First-principles data

CoSi2 [Fm-3m], free-standing 1.24 nm thick (100) film, 9 atomic layers, both faces Si-terminated, with 7.1 N atoms/nm² adsorbed in an ordered layer on the top face
functional: RPBE on rescaled r²SCAN geometries
remark: this method missed its lab check on elements' work functions
average work function of the top and bottom surfaces: 4.84 eV